Simulation summary

Y2Si2CN6 (Immm)
functional: DFT-PBEsol
remark: doubtful: the cell and its end members may not have kept one structure
mixing energy relative to Y2C3N6 and Y2Si3N6 in the C2/m structure: 230.4 meV atom⁻¹